Calculated properties

[DFT-r2SCAN] BaSrBi2B2S8 (space group Cm): average bond length from Ba to its 9 closest atoms = 3.328 Å, average bond length from Sr to its 9 closest atoms = 3.267 Å